rev-vdW-DF2 predicts that SnGeTe2 (space group Pmn21) has a density of 6.180 g cm⁻³, a nearest-neighbor distance averaged over all atoms of 2.886 Å, a length of lattice vector a of 4.317 Å, a unit-cell edge length b of 11.96 Å, a lattice parameter c of 4.648 Å and a mean bond length between the Te site and its 3 nearest neighbours of 2.915 Å.